Calculated properties

1. Ca$_{5}$MgSe$_{6}$ in P$\bar{6}$2m: BLYP m$_{h}$* (harmonic average over directions) 0.426 m0
2. IrPTe in P2$_{1}$3: DFT (LDA) m$_{h}$* (harmonic average over directions) 0.336 m0
3. HfMo2O8 in P-3m1, sheet, 1 layer: DFT (LDA) (remark: doubtful) m$_{h}$* (harmonic average over directions) 5.545 m0
4. RbHgF$_{2}$Br in P2$_{1}$/m: DFT-PBEsol (remark: doubtful) m$_{h}$* (harmonic average over directions) 6.784 m0
5. Ag4Si2SeSTe4 in Cm: DFT-r2SCAN m$_{h}$* (harmonic average over directions) 0.640 m0, ΔH$_{mix}$ relative to Ag$_{2}$SiSeTe$_{2}$ (Cmc21) and Ag$_{2}$SiSTe$_{2}$ (Cmc21) 0.640 meV/atom
6. ordered Rb$_{0.5}$Li$_{0.5}$Br in Immm: DFT-r2SCAN (remark: doubtful) m$_{h}$* (harmonic average over directions) 1.221 m0
7. Sr6TeS4Se in C2/m: DFT-PBEsol m$_{h}$* (harmonic average over directions) 0.482 m0, ΔH$_{mix}$ relative to Sr$_{6}$S$_{5}$Se (C2/m) and Sr$_{6}$Te$_{5}$Se (C2/m) 26.23 meV/atom
8. Mn$_{2}$GeBr$_{6}$ in C2/m, sheet, 1L nanosheet: DFT-HSE06 m$_{h}$* (harmonic average over directions) 1.121 m0, maximum local spin moment 4.658 Bohr magnetons